Calculated properties

Ga4NAs2Sb in I-4, no. 82 was studied in GGA-PBEsol, where its shear modulus (Hill average) equals 42.13 GPa, its Young's modulus (Hill average) equals 107.3 GPa, its elastic constant C11 equals 120.0 GPa, its elastic constant C12 equals 57.98 GPa, its elastic constant C13 equals 59.82 GPa and its elastic constant C33 equals 115.0 GPa. LiVPtZn in F-43m, no. 216 was studied in PET-OMat-S (machine-learned potential), where its shear modulus (Hill average) equals 58.05 GPa, its Young's modulus (Hill average) equals 154.8 GPa, its elastic constant C11 equals 189.4 GPa, its elastic constant C12 equals 137.3 GPa, its elastic constant C44 equals 98.43 GPa and its Poisson's ratio (Hill average) equals 0.333. Within MACE-MPA-0 (machine-learned potential), La2RhSe in R-3m is found to have a shear modulus (Hill average) of 20.38 GPa, a Young's modulus (Hill average) of 54.77 GPa, an elastic constant C11 of 82.50 GPa, an elastic constant C12 of 44.41 GPa, an elastic constant C13 of 44.53 GPa and an elastic constant C33 of 94.78 GPa. BaMg2H6 in P4/mmm was studied in GGA-PBEsol, where its shear modulus (Hill average) equals 23.09 GPa, its Young's modulus (Hill average) equals 58.35 GPa, its elastic constant C11 equals 77.03 GPa, its elastic constant C12 equals 11.99 GPa and its elastic constant C13 equals 28.83 GPa. Within optB88-vdW, AgAsN2 in I-42d is found to have a shear modulus (Hill average) of 39.84 GPa, a Young's modulus (Hill average) of 107.5 GPa, an elastic constant C11 of 170.3 GPa, an elastic constant C12 of 97.37 GPa, an elastic constant C13 of 99.79 GPa and an elastic constant C33 of 138.5 GPa. Within PET-OMat-S (machine-learned potential), Ti4MoCo3 in P4/mmm is found to have a shear modulus (Hill average) of 52.44 GPa, a Young's modulus (Hill average) of 141.9 GPa, an elastic constant C11 of 235.4 GPa, an elastic constant C12 of 154.0 GPa, an elastic constant C13 of 107.4 GPa and an elastic constant C33 of 243.7 GPa. Within PET-OMat-S (machine-learned potential), SrIr3B2 in P6/mmm is found to have a shear modulus (Hill average) of 126.7 GPa, a Young's modulus (Hill average) of 317.5 GPa, an elastic constant C11 of 382.7 GPa, an elastic constant C12 of 137.4 GPa, an elastic constant C13 of 111.5 GPa and an elastic constant C33 of 441.5 GPa. Within PET-OMAD-S (machine-learned potential), ScAuIn5 in P4/mmm is found to have a shear modulus (Hill average) of 12.20 GPa, a Young's modulus (Hill average) of 34.47 GPa, an elastic constant C11 of 83.76 GPa, an elastic constant C12 of 49.15 GPa, an elastic constant C13 of 60.08 GPa and an elastic constant C33 of 82.76 GPa. Within MACE-MPA-0 (machine-learned potential), Sc3In2Al in P4/mmm, no. 123 is found to have a shear modulus (Hill average) of 38.92 GPa, a Young's modulus (Hill average) of 97.40 GPa, an elastic constant C11 of 108.8 GPa, an elastic constant C12 of 27.85 GPa, an elastic constant C13 of 55.28 GPa and an elastic constant C33 of 94.66 GPa. Within PET-OMAD-S (machine-learned potential), TaVCSi in P-3m1, no. 164 is found to have a shear modulus (Hill average) of 111.9 GPa, a Young's modulus (Hill average) of 284.4 GPa, an elastic constant C11 of 310.8 GPa, an elastic constant C12 of 120.5 GPa, an elastic constant C13 of 173.3 GPa and an elastic constant C33 of 310.9 GPa. Al3BP4 in Cm, no. 8 was studied in GGA-PBEsol, where its shear modulus (Hill average) equals 54.48 GPa, its Young's modulus (Hill average) equals 137.4 GPa, its highest zone-centre vibration of the computed cell equals 603.4 cm⁻¹, its energy of mixing from BP and AlP in the P63mc structure equals 183.9 meV/atom, its Poisson's ratio (Hill average) equals 0.261 and its Vickers hardness (empirical estimate) equals 8.226 GPa. ScAg2GaS4 in I-4, no. 82 was studied in MACE-MPA-0 (machine-learned potential), where its shear modulus (Hill average) equals 13.40 GPa, its Young's modulus (Hill average) equals 37.07 GPa, its elastic constant C11 equals 60.04 GPa, its elastic constant C12 equals 49.22 GPa, its elastic constant C13 equals 47.44 GPa and its elastic constant C33 equals 66.51 GPa.